Calculated properties

At the HSE12s+SOC level, the (110) surface of Rb2HgO2 in I4/mmm (5.8 Å film) shows an IP of 4.73 eV.